{"formula": "MgPb3Sn2Se6", "sg": "P3m1", "case": "+5.4% shear strain between [11-20] and [1-100]", "xc": "r²SCAN", "distance from magnesium to the closest atom in its first coordination shell [Å]": 2.728}
{"formula": "MgVO2", "sg": "C2/m", "xc": "HSE06", "distance from magnesium to the closest atom in its first coordination shell [Å]": 2.069, "longest Mg–X distance (X = first-shell neighbor) [Å]": 2.103}